LDA predicts that the (11-20) facet of trigonal CsInVCl6 [P312] (thickness t = 13.0 Å) (remark: not the ground state) has a largest spin moment on one atom of 2.400 μB.

vdW-DF3-opt2 predicts that the (100) facet of orthorhombic ordered Rb0.5Li0.5Br [Immm] (thickness t = 10.7 Å) (remark: doubtful: it includes the strain energy of another functional's geometry) has a surface energy of 0.31 J/m².

PBEsol predicts that Si replacing Pd (SiPd) in delta-Pd2Al3 (on 1 of 18 sublattice sites) has a substitution energy of 2.38 eV.

HSE06 gives the (100) facet of tetragonal Hf2TaSi2 [P4/mbm] (thickness t = 13.6 Å) a work function of 3.96 eV.

PBEsol predicts that rhombohedral MgPb4S2Se3 [R3m] has an elastic constant C44 of 43.97 GPa, a Poisson's ratio (Hill average) of 0.285, a longitudinal speed of sound in a polycrystal of 3.606 km/s, a transverse speed of sound in a polycrystal of 1.977 km/s and an elastic Debye temperature of 222.5 K.

WC gives a neutral Si vacancy defect (VSi) (next to 8 Mo and 2 P) in monoclinic Mo10Si5P [C2] (32 atoms per supercell) a density of states within about 0.4 eV of the Fermi level of 0.692 states/eV per atom.

DD-RSH-CAM gives Bi replacing Ti (BiTi) (5-fold site) in titanium dioxide-B (on 1 of 12 sublattice sites) a calculated widest gap near the Fermi level of 1.978 eV, a calculated gap between filled and empty levels of 1.728 eV, a net spin moment of the cell of 1 μB and a largest spin moment on one atom of 0.159 μB. When TiO2 (TiO2 (B), C2/m) is measured, the band gap is 3.0 eV (n-type).

PBEsol gives a neutral Ag vacancy defect (VAg) (next to 2 Ag, 5 Al and 5 Zn) in triclinic Ag3Zn4Al4 [P-1] (33 atoms per supercell) a density of states within about 0.4 eV of the Fermi level of 0.318 states/eV per atom.

HSE06 predicts that N substituting for O (2-fold site) in CaGa2As2O7 [R32] (1 in 21) has a lattice constant a of 5.178 Å, a lattice constant c of 23.88 Å, a mean distance from the doped site to its 2 nearest neighbours of 1.845 Å and a change in volume per atom of 0.520 %.

OFR2 predicts that Sn replacing Si (SnSi) in tetragonal BaCuAlSi2 [I-4m2] (on 1 of 10 sublattice sites) (remark: doubtful: it includes the strain energy of another functional's geometry) has a substitution energy of -0.02 eV.

r2SCAN gives the (001) facet of monoclinic Ni8Ga2Sb [C2/m] (thickness t = 5.5 Å) a mean distance to the nearest neighbour of 2.416 Å, a distance between the film's outermost nuclei of 4.651 Å and a shortest distance between two atoms of 2.386 Å.

r2SCAN gives Re substituting for Hf in rock-salt HfC [Fm-3m] (1 in 16) a lattice constant a of 4.614 Å, a mean distance from the doped site to its 6 nearest neighbours of 2.252 Å and a change in volume per atom of -1.703 %.

LDA gives the (100) surface of CsO3 [P21/c] (11.6 Å film) an electron affinity of 3.80 eV.

PBEsol gives a thin film exposing the (100) face of SrTiN2 (thickness ≈ 10 Å, Ge substituted for the outermost Ti) an electron affinity of 3.18 eV.

r2SCAN predicts that hexagonal Y4InSnC2 [P-6m2] has a formation energy of -0.65 eV per atom.

PBEsol gives tetragonal Y3ZrRh4 [P4/mmm] a density of states within about 0.4 eV of the Fermi level of 0.603 states/eV per atom.

PBEsol gives the (001) facet of monoclinic Ba4Bi2S [C2/m] (thickness t = 8.4 Å) an ionization potential of 2.93 eV.

PBEsol gives the (010) facet of monoclinic Al6PAs5 [Cm] (thickness t = 6.0 Å) an electron affinity of 5.16 eV.

r2SCAN predicts that a thin film exposing the (110) face of HfCu2In (thickness ≈ 9 Å, Au substituted for the outermost Cu) has a calculated band gap of 0.00 eV.

HSE06 gives Sc substituting for Ta (next to 3 Au, 1 Ta and 12 V) in Ta3V8Au [P3m1] (11.1% Sc) a density of states within about 0.4 eV of the Fermi level of 0.649 states/eV per atom.

r²SCAN+D3(BJ) gives a neutral Ga vacancy defect (VGa) (next to 1 In and 3 Se) in trigonal InGa2TeSe2 [P3m1] (48 atoms per supercell) a mean outward shift of the defect site's first shell of neighbours of -0.506 Å and a largest shift of a host atom of 1.153 Å.

HSE06 gives Nb3Mo13 [Amm2] a density of states within about 0.4 eV of the Fermi level of 0.420 states/eV per atom.

LDA predicts that monoclinic NbCo2Te3 [P21/m] has a density of states within about 0.4 eV of the Fermi level of 0.929 states/eV per atom and a largest spin moment on one atom of 1.161 μB.

r2SCAN gives the (100) facet of tetragonal AgCuTeO [P4/nmm] (thickness t = 11.3 Å) a density of states within about 0.2 eV of the Fermi level of 0.424 states/eV per atom.